Simulation summary

| Compound | System | Functional | Nearest-neighbour Ir–O distance, charge state 0 [Å] | Iridium displacement from the lattice site in the 0 charge state [Å] | Nearest-neighbour Ir–O distance, charge state -1 [Å] | Iridium displacement from the lattice site in the -1 charge state [Å] | Nearest-neighbour Ir–O distance, charge state -2 [Å] | Iridium displacement from the lattice site in the -2 charge state [Å] |
|---|---|---|---|---|---|---|---|---|
| alpha-beryllia | substitutional iridium on the beryllium site (Ir(Be)) | DD-RSH-CAM | 2.03 | 0.01 | 1.99 | 0.29 | 1.96 | 0.65 |